DFT results

film of Pt3Sn(111) on tetragonal zirconia-type HfO2(001); r²SCAN+rVV10; spacing 2.09 Å
a-Al2O3/crystalline RhTa interface; DFT-r2SCAN (remark: a learned potential made the glass; this method failed its lab check); effective work function 4.276 eV
cubic Pd13Te3(100)/rock-salt LiF(100) interface; r²SCAN+rVV10; shortest distance across 2.51 Å; interface dipole 0.98 eV
tetragonal MoSi2(101)/cubic GaSb(110) interface; r²SCAN+rVV10 (remark: this method failed a lab check: work of separation); work of separation 1.34 J/m²
a-Nb0.9Al0.1O2.4/Ge stack; r²SCAN with hybrid band edges (remark: a learned potential made the glass; this method failed its lab check); electron barrier 1.015 eV; hole barrier 3.721 eV
MoxW1−xS2 (x = 0.75)/MoSe2 heterobilayer; HSE06 with r²SCAN's spin-orbit shift; calculated lower sheet's gap 1.795 eV; calculated upper sheet's gap 2.064 eV
hexagonal Pd2Si(10-10)/tetragonal MgH2(100) interface; r²SCAN+rVV10; shortest distance across 1.66 Å; interface dipole 0.62 eV
PdCoO2/InAlP2(001) interface; DFT-r2SCAN; interface energy -3.16 J/m²
hexagonal HfB2(10-11) deposited on orthorhombic SiSe2(110); r²SCAN+rVV10 with HSE06 band edges (remark: this method failed a lab check: a barrier's change between two metals on one substrate); electron barrier 0.54 eV; hole barrier 2.12 eV
CsCl-type YbIn(100)/tetragonal AlInAs2(001) [zincblende (100)] interface; r²SCAN+rVV10; shortest distance across 2.89 Å; interface dipole -0.89 eV
cubic BaO(100)/β-ZrMo2O8(001) heterointerface; r²SCAN+rVV10 with HSE06 band edges; valence offset (film less substrate) 3.09 eV; conduction offset (film less substrate) 1.99 eV
orthorhombic PbZrO3(001)/tetragonal AlInP2(100) [zincblende (110)] heterointerface; r²SCAN+rVV10 with HSE06 band edges; valence offset (film less substrate) -2.21 eV; conduction offset (film less substrate) -0.86 eV
hexagonal Pt2B(0001)/Td-TaIrTe4(001) interface; r²SCAN+rVV10; work of separation 1.61 J/m²; shortest distance across 2.67 Å; contact potential 0.88 eV
fcc Cu(110)/cubic FeSi(110) interface; r²SCAN+rVV10; shortest distance across 2.36 Å; interface dipole -0.77 eV
P-4m2 AlInAs2(001) [zincblende (100)] on F-43m CdSe(100), fit 4; r²SCAN+rVV10 with dielectric-dependent hybrid r²SCAN band edges (remark: not checked against measurements); valence offset (film less substrate) 0.54 eV; conduction offset (film less substrate) 0.38 eV
YGe/AlN(0001) interface; DFT-r2SCAN; interface energy 1.80 J/m²